## Y12Ni6Ag (Im-3)
r2SCAN results
V/N: 24 Å³ per atom

## PtSiSb (Pbca)
r²SCAN with spin-orbit coupling results
E_inv (r2SCAN, negative for inverted bands): 0.45 eV

## Pt13B2 (P-1), interstitial H
r2SCAN results
single-atom hydrogen binding energy in the host: -0.09 eV
volume change on inserting one H atom: 3.5 Å^3
change in total magnetic moment of the cell on adding one H atom: 0.00 Bohr magnetons

## monoclinic CuHf4Si4 (C2/m, monoclinic)
r2SCAN results
modulus of elasticity in shear: 106 GPa
tensile modulus: 260 GPa

## spinel Fe2GeO4
r²SCAN+U, under hydrostatic pressure results
bulk modulus B under hydrostatic conditions: 187 GPa

## litharge (OPb)
the study of doping limits (r²SCAN+rVV10, against HSE06's band edges) results
n-type Fermi-level pinning position below the conduction band edge: -0.58 eV
VBM-referenced Fermi energy at the hole-doping limit: 0.03 eV

## monoclinic Cu16La7O32Y (C2, monoclinic), (40-1) face
r2SCAN results
remark: may be polar
γ_surf: 1.3 J/m²

## cubic O3SiSr (Pm-3m, cubic), Mn_Si
r²SCAN, against HSE06's band edges results
acceptor level position above Ev: 2.29 eV
deepest defect transition level, from the nearer of the VBM and CBM: 2.29 eV

## monoclinic Cs2O9Ti4 (C2/m, monoclinic)
the study of doping limits (r²SCAN, against HSE06's band edges) results
n-type Fermi-level pinning position below the conduction band edge: 0.10 eV

## rhombohedral Sb2SnTe4 (R-3m, rhombohedral)
vdW-DF3-opt2 results
density: 6.39 g/cc
formation energy with respect to competing phases: 1 meV per atom
DOS at EF: 0.00 per eV per atom
expt.: density = 6.493 g/cm³ (trigonal, calculated from lattice parameters)

## rhombohedral ordered MgTe0.5Se0.5 (R3m, rhombohedral), (01-15) face
r²SCAN+rVV10 results
remark: may be polar
γ_surf: 0.7 J/m²

## trigonal ordered Hg0.8Cd0.2S (P3m1, trigonal)
r²SCAN+rVV10 results
V/N: 26 Å³ per atom

## Ta5GaB2 (I4/mcm)
r2SCAN results
net spin moment: 0.0 μB/atom

## monoclinic C5Hf6 (C2/m, monoclinic), no spin
r2SCAN results
formation enthalpy: -1.0 eV atom⁻¹

## mullite-type Al5BO9
r²SCAN+rVV10 results
density: 2.95 g/cc
formation energy with respect to competing phases: 19 meV per atom
cohesive energy (E_coh): 6.61 eV atom⁻¹
expt.: density = 2.92 g/cm³ (ceramic, 99% dense)

## cubic HfOs2Sc (Fm-3m, cubic)
r2SCAN results
modulus of elasticity in shear: 104 GPa
tensile modulus: 267 GPa

## monoclinic As6Ni17O32 (P2/m, monoclinic)
r²SCAN+U results
computed electronic band gap: 2.6 eV

## V4MoMn (P4/mmm)
r²SCAN+rVV10 results
net spin moment: 0.0 μB/atom

## cubic HRh6Zr2 (Fm-3m, cubic)
r2SCAN results
density: 10.80 g/cc
formation energy with respect to competing phases: -3 meV per atom
cohesive energy (E_coh): 5.86 eV atom⁻¹
DOS at EF: 0.54 per eV per atom

## Ba4Hf3S10 (I4/mmm)
r²SCAN+rVV10 results
hydrogenic donor ionization energy ED: 5.9 meV
donor Bohr radius: 27.4 Å
total (electronic + ionic) dielectric constant ε0 for screening of a point charge: 41.4

## CoTaTe2 (P21/c)
r²SCAN+rVV10 results
net spin moment: 0.0 μB/atom

## HfZr2Se6 (P-3m1)
r2SCAN results
high-frequency dielectric constant ε∞ (r2SCAN): 10.25

## monoclinic Li3Mg2O6Sb (C2/m, monoclinic)
derived from HSE06, and from the study of self-trapping (r²SCAN+rVV10, with the carrier's self-interaction removed), with any spin-orbit correction results
computed band gap (including any spin-orbit correction) minus the self-trapped hole level depth: 3.39 eV

## rhombohedral ordered CdSe0.2S0.8 (R3m, rhombohedral), Sn_S
the study of a defect (r²SCAN+rVV10, against HSE06's band edges) results
E_form (mid-gap Fermi level, growth conditions favoring the defect): 2.26 eV